Computed values

We ran HSE06 on r²SCAN geometries on an O atom (bonded to 1 In, 1 Ga and 1 Zn; 3.36 Å from the defect) at an O vacancy holding one H (charge -1; as H on metal; the missing O was bonded to 2 In and 2 Zn; nearest metals Zn at 1.5 Å, Zn at 2.1 Å, In at 2.5 Å, In at 2.5 Å and In at 2.9 Å) in amorphous In-Ga-Zn oxide (In:Ga:Zn = 2:1:1) (remark: such values missed their lab check; a learned potential made the glass; it may ionize in a larger cell; metals trap two of the electrons, and in HSE06 such forms are almost never as stable as charge +1; includes a lasting rearrangement of the glass) and found that its NQCC C_Q for ¹⁷O is 3.71 MHz.
We ran LAK on r²SCAN geometries on an O atom (bonded to 1 In and 2 Zn; 3.24 Å from the defect) at an O vacancy holding one H (charge -1; as H on metal; the missing O was bonded to 3 In; nearest metals In at 2.1 Å, In at 2.1 Å, In at 2.3 Å, In at 3.5 Å and Zn at 3.5 Å) in amorphous In-Zn oxide (In:Zn = 1:5) (remark: such values missed their lab check; a learned potential made the glass; it may ionize in a larger cell; metals trap two of the electrons, and in HSE06 such forms are almost never as stable as charge +1) and found that its NQCC C_Q for ¹⁷O is 3.60 MHz.